Mo(110), with half a layer of O in threefold hollows (2×1), F atom (bonded to C; one of 3 alike) of intact adsorbed CF3COOH, coverage 0.89 per nm²
functional: r2SCAN+rVV10
remark: at best metastable, as a reacted form is lower
bond length d(F-C): 1.33 angstrom
height h above the top non-H atom of the adsorbate-free slab: 2.8 angstrom

beta-silicon nitride, N interstitial (N_i), charge -2, spin 1/2, about C1 symmetry, nucleus: Si with 4 N at 1.70 to 1.76 Å, 2.89 Å from the atom with the most spin
functional: DD-PBE0 on HSE06 geometries
remark: this charge is never the stable one
Voronoi spin population of the atom: -0.001 electrons